First-principles data

formula	symmetry	case	theory	surface energy [J/m²]
(001) Hf3Zr3TaOs2 surface	I4mm	-	DFT (r2SCAN)	1.40
(12-30) Hf6NiGaSb surface	P-6	no spin	DFT (r2SCAN)	1.95
(301) Sc3P surface	Pnma	-	DFT (r2SCAN)	1.46
(1-20) NbW9 surface	P-1	-	DFT (r2SCAN)	3.45